Computed values

* AlGa3Ir4La2 (space group P-4m2): r2SCAN meta-GGA CIELAB lightness 78, CIE a* 1, color parameter b* -2, metric chroma C*ab 3
* Ga8InAg3Se14 (space group Cm): r2SCAN+rVV10 DOS-weighted average of E − E_VBM over occupied Ga 4s states -7.31 eV, Ga 4p PDOS per atom integrated over occupied states 1.7, Se 4p PDOS per atom integrated over occupied states 4.5, DOS-weighted average of E − E_VBM over occupied Se 4p states -2.71 eV
* Np3PbK3S8 (space group R-3m): r2SCAN+rVV10 average Bader charge of K 0.82 e, average Bader charge of Pb 1.00 e, average Bader charge of Np 2.00 e, average Bader charge of S -1.18 e
* Zn2Pt8Nb (space group C2/m): r2SCAN meta-GGA free-carrier plasma frequency 3.06 eV, vF,rms 2.77 ×10⁵ m/s, product of resistivity and mean free path 16.5 ×10⁻¹⁶ Ω m², minimum plasma energy ħω_p 2.71 eV, maximum plasma frequency 3.32 eV, ρλ along the most favorable axis 14.2 ×10⁻¹⁶ Ω m²
* GaCaBa (space group P4/nmm): r2SCAN meta-GGA net magnetization 0.3 Bohr magnetons per atom
* CaScMgPt2 (space group I-4m2): r2SCAN meta-GGA Ca 3d contribution to N(EF) in states per eV per Ca atom 0.24, Sc 3d contribution to N(EF) in states per eV per Sc atom 0.70, Pt 5d contribution to N(EF) in states per eV per Pt atom 0.11
* RuCoTiSc (space group P4mm): r2SCAN meta-GGA D(EF) 0.31 per eV per atom
* PtNaKF6 (space group P312): r2SCAN meta-GGA electron effective mass in the ab plane 16 mₑ, electron effective mass along the c axis 9.3 mₑ
* TaCa3N3 (space group Cmcm): r2SCAN meta-GGA energy above the ground-state hull 17 meV/atom, cohesive energy of the solid 5.33 eV/atom, mass density 4.77 g/cm³, formation enthalpy with spin-orbit coupling -1.252 eV/atom
* ZnZr2Sb3 (space group P-4m2): r2SCAN meta-GGA imaginary part of the interband dielectric function at 0.5 eV 36, imaginary part of the interband dielectric function at 0.75 eV 31, imaginary part of the interband dielectric function at 1 eV 26, imaginary part of the interband dielectric function at 1.25 eV 19, imaginary part of the interband dielectric function at 1.5 eV 14, imaginary part of the interband dielectric function at 2 eV 14
* C7H12N12O4S (space group P-1): r2SCAN+rVV10 shifted to the HSE06 gap static refractive index n(0) 1.80, optical dielectric constant 3.23, n(589 nm) 1.86, birefringence in the long-wavelength limit 0.448, optical anisotropy Δn (589 nm) 0.530, Abbe coefficient 14
* FrIF6 (space group R-3): r2SCAN shifted to the HSE06 gap lowest photon energy with direct absorption coefficient α_dir ≥ 1 μm⁻¹ 5.28 eV, calculated energy difference ΔE (absorption onset minus band gap) 0.00 eV, lowest photon energy with direct absorption coefficient α_dir ≥ 10 μm⁻¹ 5.31 eV, 589 nm absorption coefficient due to k-conserving transitions 0.00 per μm, η_max of an ideal 0.5 μm thick solar cell (direct transitions only) 0.0 %
* LaRh2B2 (space group Fddd): r2SCAN meta-GGA first-neighbor distance r(Rh–B) 2.09 Å, first-neighbor distance r(La–B) 3.02 Å
* KNa2Ag2Br5 (space group C2/m): r2SCAN+rVV10 shifted to the HSE06 gap lowest photon energy with direct absorption coefficient α_dir ≥ 1 μm⁻¹ 4.29 eV, calculated energy difference ΔE (absorption onset minus band gap) 0.69 eV, lowest photon energy with direct absorption coefficient α_dir ≥ 10 μm⁻¹ 5.10 eV, 589 nm absorption coefficient due to k-conserving transitions 0.00 per μm, η_max of an ideal 0.5 μm thick solar cell (direct transitions only) 0.0 %
* In3CuSr4 (space group Pmm2): r2SCAN meta-GGA main component Vzz of the EFG tensor at Cu -7.14 ×10²¹ V/m², (Vxx − Vyy)/Vzz at the Cu site 0.58, magnitude of CQ(Cu) 38.0 MHz, highest NQR transition frequency for Cu 20.0 MHz
* C15H12ClN3O4 (space group Cc): r2SCAN+rVV10 average Bader charge of C 0.23 e, average Bader charge of H 0.12 e, average Bader charge of O -0.85 e, average Bader charge of N -0.42 e, average Bader charge of Cl -0.22 e